Computed values

Calculations on Zn2Fe (Cmcm) with rMS-RPBEl yield a density of states N(E) averaged over approximately EF ± 0.2 eV of 0.324 states/eV per atom, a near-EF spin polarization of -17.70 % and a maximum local spin moment of 2.537 μB.
Calculations on HfZrCTe (P63mc) with OFR2 yield a formation energy per atom of -1.03 eV per atom.
With vdW-DF-cx, we obtain for PtSn2Zr2S10 (P-3m1) a computed energy band gap of 0.44 eV.
With r2SCAN, we obtain for AlV (P21/m) an electron-phonon coupling parameter of 0.320 and an electron MFP at 300 K of 6.323 nm.
Calculations on CsO (Cmce) (+2.25% strain applied along the [010] axis) with PBEsol yield a min. optical phonon freq. at Γ (imag. as negative) of 34.61 cm⁻¹, a mean clamped-ion dielectric constant of 3.370 and a directionally averaged long-wavelength refractive index of 1.836.
Calculations on CrB-type YSi (-4.5% strain applied along the [010] axis) with MS2 yield a density of states N(E) averaged over approximately EF ± 0.2 eV of 0.501 states/eV per atom and a mean Fermi speed of 4.563 10⁵ m/s.
Calculations on Zn2RuZr3 (P4/mmm) with HSEsol yield an atomic volume of 17.5 A^3/atom.
Calculations on LuLaSeS (Cm) with r2SCAN yield an atomic volume of 23.7 A^3/atom.
Calculations on TiRuNiAl (F-43m) (on the lattice of TiRuRhAl) with MS2 yield a total magnetic moment per atom of 0.25 μB per atom.
Calculations on InLa2Ge (Amm2) with r2SCAN+SOC yield an atomic volume of 30.0 A^3/atom.
Calculations on Li2B2STe2Se (C2) with r2SCAN yield an atomic volume of 19.5 A^3/atom.
With PBEsol, we obtain for YVOSe2 (C2/m) (remark: without LO-TO splitting) a top zone-centre optical mode of 469 cm⁻¹.
With r2SCAN, we obtain for SnZnRh (F-43m) an atomic volume of 18.7 A^3/atom.
With HSE06+D3(BJ), we obtain for ordered In0.5Ga0.5Br3 (C2) a formation energy per atom of -1.12 eV per atom.
Calculations on Ba3In2O5Se (P4/mmm) with SevenNet-0 (machine-learned potential) yield a min. optical phonon freq. at Γ (imag. as negative) of 38.92 cm⁻¹.
Calculations on CdMg2CaO4 (Cmmm) with PET-OMat-S (machine-learned potential) yield an atomic volume of 12.1 A^3/atom.